crystal, case, theory, remark, "EB(Zn 2p3/2) (adsorbate-free surface E_vac = 0, calibrated to one experimental line) [eV]"
hydroxylated wurtzite ZnO(0001) (5.6 bridging OH/nm²), "surface Zn atom (bonded to 3 O, and to Cl of the adsorbate; 1.3 Å below the adsorbate-free surface's top heavy atom; one of 2 alike) beside reacted AlCl3 (split into AlCl2 (on O and Zn) and Cl (on Zn)), at a coverage of 0.92/nm²", HSE06 ΔSCF on r2SCAN+rVV10 geometries, "its lab check passed, but had no case like this; the slab has an unscreened polarization field; the slab's own field lowers the top's lines by roughly 0.2 eV against the substrate's; its calibration, in a metal, may not carry over; other products may be lower", 1024.51